Simulation summary

crystal & space group & system & theory & remark & result \\
\hline
Au2Cu & Cmcm & -1% biaxial strain in the (001) plane & WC & - & density of states within about 0.2 eV of the Fermi level 0.261 states/eV per atom \\
Hg3SnSe2Te2 & P4/mmm & on the lattice of Pb3SnSe2Te2 & mBEEF & - & density of states within about 0.2 eV of the Fermi level 0.491 states/eV per atom \\
monoclinic indium niobium sulfide InNbS$_3$ & P2$_1$/m & (100)-plane biaxial strain: +0.5% & DFT (LDA) & - & density of states within about 0.2 eV of the Fermi level 0.217 states/eV per atom \\
PdCuAuIn & Pmmm & - & DFT (r2SCAN) & - & density of states within about 0.2 eV of the Fermi level 0.371 states/eV per atom; mean Fermi velocity 7.750 10⁵ m/s \\
hexagonal tantalum(III) nitride & P-62m & - & DFT (r2SCAN) & - & density of states within about 0.2 eV of the Fermi level 0.087 states/eV per atom \\
Cr2Mn & C2/m & - & DFT (r2SCAN) & - & density of states within about 0.2 eV of the Fermi level 1.114 states/eV per atom \\
cubic lead monoselenide & Pm-3m & external pressure of 4 GPa & MS-B86bl & doubtful & density of states within about 0.2 eV of the Fermi level 0.434 states/eV per atom \\
orthorhombic CHf$_3$N$_2$Nb & Imm2 & - & DFT (PBEsol) & - & density of states within about 0.2 eV of the Fermi level 0.436 states/eV per atom \\
orthorhombic zirconium vanadium sulfide ZrV$_2$S & Cmcm & cell parameters taken from ZrTi$_2$S & DFT (PBEsol) & - & density of states within about 0.2 eV of the Fermi level 0.628 states/eV per atom; shear modulus (Hill average) 78.91 GPa; Young's modulus (Hill average) 192.4 GPa; Poisson's ratio (Hill average) 0.219; longitudinal speed of sound in a polycrystal 6.101 km/s; transverse speed of sound in a polycrystal 3.658 km/s \\
rhombohedral Ta-Cr-Fe compound Ta$_2$Cr$_3$Fe & R-3m & - & DFT (PBEsol) & - & density of states within about 0.2 eV of the Fermi level 1.345 states/eV per atom; spin polarisation near the Fermi level 19.44 %; largest spin moment on one atom 1.032 μB \\
LaLu2Ni4Zn2 & C2/m & - & DFT (r2SCAN) & - & density of states within about 0.2 eV of the Fermi level 0.606 states/eV per atom \\
Ti3Cu2NiGa2Al & Amm2 & - & DFT (r2SCAN) & - & density of states within about 0.2 eV of the Fermi level 0.565 states/eV per atom \\